Computed values

Within r2SCAN, from the optical spectrum, TaSb2 (tantalum diantimonide) (C2/m) is found to have an intraband plasma energy ħω_p of 1.53 eV. Hf2Zn (I4/mmm) was studied in r2SCAN+rVV10, from the optical spectrum, where its intraband plasma energy ħω_p equals 4.33 eV. Within r2SCAN, from the optical spectrum, Fe3Co7 (C2/m) is found to have an intraband plasma energy ħω_p of 7.32 eV. Within r2SCAN, from the optical spectrum, Sc5SbTe4 (R-3m) is found to have an intraband plasma energy ħω_p of 2.99 eV. Sc2HfSe4 (Cmmm) was studied in r2SCAN, from the optical spectrum, where its intraband plasma energy ħω_p equals 4.05 eV. Sc5Sb4Se (Immm) was studied in r2SCAN, from the optical spectrum, where its intraband plasma energy ħω_p equals 3.05 eV. Y2ON (R-3m) was studied in r2SCAN, from the optical spectrum, where its intraband plasma energy ħω_p equals 5.82 eV. Within r2SCAN, from the optical spectrum, ZrW7 (P4/mmm) is found to have an intraband plasma energy ħω_p of 6.17 eV. Within r2SCAN+rVV10, from the optical spectrum, NaHf3S6 (C2/m) (wavelength: 633, thickness: 10) is found to have an intraband plasma energy ħω_p of 2.81 eV. HoMnAl (Imma) was studied in r2SCAN, from the optical spectrum, where its intraband plasma energy ħω_p equals 3.75 eV. Within r2SCAN, from the optical spectrum, Ni9SiSb2 (P4/mmm) is found to have an intraband plasma energy ħω_p of 3.24 eV. Within PBEsol, from the optical spectrum, NbVInC (P-3m1) (wavelength: 633, thickness: 10) is found to have an intraband plasma energy ħω_p of 3.37 eV.